Simulation summary

compound  symmetry  case  observed  theory  remark  result
MgAl  R-3m  -  MgAl (phase not stated): band gap = 0 eV (metallic, no gap)  PBEsol  -  calculated band gap 0.0 eV
Ag12Sn3Sb  Pmm2  -  -  PW91  -  density of states within about 0.4 eV of the Fermi level 0.251 states/eV per atom
Sc2Ge2Se5  P-3m1  -  -  LDA  -  calculated smallest direct gap 0.621 eV
Zr2MoRu3Si3  Amm2  +1.5% biaxial strain in the (001) plane  -  AM05  -  density of states within about 0.2 eV of the Fermi level 0.627 states/eV per atom
Hf3NbC4  Pm-3m  at 8 GPa  -  PBE  -  volume 12 Å³/atom
IrAg2CuAl2  P-4m2  -  -  PBEsol  -  density of states within about 0.2 eV of the Fermi level 0.343 states/eV per atom
CuGa2SiN4  P-6m2  +2.25% biaxial strain in the (0001) plane  -  PBE+D3  -  density of states within about 0.2 eV of the Fermi level 0.192 states/eV per atom
KHg  P-1  +1.5% biaxial strain in the (001) plane  -  PBEsol  -  density of states within about 0.2 eV of the Fermi level 0.464 states/eV per atom; energy relative to the unstrained cell 0.943 meV/atom; mean in-plane stress, positive in tension 0.275 GPa
V3ZnO6  Cmmm  -  -  r²SCAN  -  largest spin moment on one atom 1.510 μB
BeZnSe2  P3m1  +4.5% shear strain between [0001] and [11-20]  -  PET-OMat-S+D3(BJ) (machine-learned potential)  -  energy relative to the unstrained cell 4.090 meV/atom; shear stress 1.455 GPa
As2S3 (arsenious sulfide)  C2/m  on the lattice of As2Se3  -  PBE+D3(BJ)  -  lowest optical phonon at the zone centre (negative if imaginary) 49.68 cm⁻¹
Al2Ge4O11  P-1  -  -  rev-vdW-DF2  -  mean electron effective mass 0.43 m_e
Mo2S3Se  -  two-dimensional (2D) nanosheet  -  PBE  doubtful  electron affinity 4.4 eV
cubic SrNbO3  -  -3% uniaxial strain along [001], other dimensions held  -  PBE  -  density of states within about 0.2 eV of the Fermi level 0.224 states/eV per atom
IrPdGe2  Pmc21  -  -  PBEsol  -  volume 16 Å³/atom
Sr2ZrSnO6  I4/m  -2% biaxial strain in the (110) plane  -  PBEsol  doubtful  mean electron effective mass 0.55 m_e
InBN2  Pmma  -  -  rVV10  without LO-TO splitting  highest zone-center phonon frequency 1271 cm-1
Fe2OF3  Cmcm  -  -  PBE+U  not the ground state  largest spin moment on one atom 4.203 μB
Ni8CO  P4/mmm  spins alternating (100) planes  -  PBEsol  -  net magnetic moment 0.2 μB/atom
NbC (columbium carbide)  P63/mmc  on the lattice of NbN  -  r²SCAN  -  density of states within about 0.2 eV of the Fermi level 0.214 states/eV per atom
TaTiSi2  Pmmm  -  -  PBE  -  density 7.745 g/cm³; mean distance to the nearest neighbour 2.600 Å; lattice constant a 3.584 Å; lattice constant b 3.768 Å; lattice constant c 4.524 Å; mean distance from the Ta site to its 12 nearest neighbours 2.810 Å
Li2Ag2SeTe  P4mm  -  -  PBE+D3  without LO-TO splitting  highest zone-center phonon frequency 310 cm-1
FePtNi2  C2/m  -  -  MACE-MPA-0 (machine-learned potential)  -  volume 13 Å³/atom
GeSiO4  P21212  -1.2% biaxial strain in the (100) plane  -  PBEsol  -  energy relative to the unstrained cell 4.518 meV/atom; mean in-plane stress, positive in tension -6.799 GPa